{"compound": "Pd2S", "space_group": "P-43m", "method": "r2SCAN+rVV10", "net magnetization [μB/atom]": 0.00}
{"compound": "V4Si", "space_group": "P-4m2", "method": "DFT (r2SCAN)", "E_f [eV/atom]": -0.41}
{"compound": "SrBiCoSbO6", "space_group": "R3", "method": "r2SCAN+U", "calculated density [g/cm3]": 7.35}
{"compound": "HfNbCu2", "space_group": "P4mm", "method": "DFT (r2SCAN)", "remark": "the magnetic order is undecided", "net magnetization [μB/atom]": 0.02}
{"compound": "Na2TcPb", "space_group": "F-43m", "system": "no spin", "method": "DFT (r2SCAN)", "cell volume per atom [Å^3/atom]": 20.2}
{"compound": "WC-type vanadium nitride", "space_group": "P-6m2", "method": "DFT (r2SCAN)", "calculated density [g/cm3]": 6.36, "ΔE vs. competing phases [meV/atom]": -188, "energy of cohesion [eV/atom]": 6.09, "density of states at the Fermi energy [per eV per atom]": 0.10, "experimental value": "VN (cubic, Fm-3m): density = 6.11 g/cm³; VN (rock-salt, Fm-3m): cohesive energy = 6.25 eV per atom"}
{"compound": "Sc3MgSi", "space_group": "P4/nmm", "method": "DFT (r2SCAN)", "remark": "the magnetic order is undecided", "maximum magnetic moment on an individual atom [μ_B]": 0.12, "saturation magnetization [T]": 0.04, "modulus of the electron spin polarization P(EF) [%]": 21, "energy of the lowest non-ferromagnetic order relative to the ferromagnetic state [meV per magnetic atom]": 3}
{"compound": "CaZrSi", "space_group": "P4/nmm", "method": "DFT (r2SCAN)", "cell volume per atom [Å^3/atom]": 24.5}